DFT results

formula; space group; theory; result
monoclinic CaAg₂CoF₆ (calcium silver cobalt fluoride); P2₁/c; hybrid DFT (HSE06); magnitude of the largest Co magnetic moment within atomic spheres 2.66 Bohr magnetons
rhombohedral Ca₃AgZn₈ intermetallic; R3m; DFT (r2SCAN); "average Bader volume of Ca 13.9 Å³; average Bader volume of Ag 23.2 Å³; average Bader volume of Zn 19.4 Å³"
tetragonal BaMnCl₄ (barium manganese chloride); I4₁/amd; r2SCAN+U+rVV10; mean atomic spin moment of manganese including its induced spin density 5 Bohr magnetons
hexagonal MoCrGaC (molybdenum chromium gallium carbide); P6̄m2; DFT (r2SCAN); "Im ε_inter at ħω = 3 eV 16; Im ε_inter at ħω = 5 eV 13"